Simulation summary

1. D022 VNi₃, (001) biaxial strain, ε = +0.75%: PET-OMAD-S (machine-learned potential) (remark: without LO-TO splitting) maximum zone-center phonon frequency (no LO-TO splitting) 268 1/cm
2. ScCuRhSi2 (space group I-4m2): r²SCAN (remark: without LO-TO splitting) maximum zone-center phonon frequency (no LO-TO splitting) 494 1/cm